Simulation summary

At the r2SCAN molecular dynamics level, the recoil ejection of Mo from the surface of Mo(110), with half a layer of O in threefold hollows (2×1) (kick along the outward normal to the Mo atom, which has 10 Mo-Mo and 1 Mo-O bonds to the surface and lies 1.20 Å below the highest atom, 1.12 nm² cell at 0 K, one trajectory after a recoil of 9.246 eV) shows an E_⊥(Mo) at t = 122.28 fs of 1.27 eV, an E_⊥(Mo) at t = 161.28 fs of 0.75 eV, an E_⊥(Mo) at t = 206.28 fs of 0.49 eV and an E_⊥(Mo) at t = 260.28 fs of 0.37 eV.